Simulation summary

r²SCAN predicts that Ga3ZnMg2 [Cmcm, #63] has a volume per atom of 17.9 Å³/atom. GGA-PBEsol predicts that YGe3 [Cmcm, #63] has a volume per atom of 20.0 Å³/atom.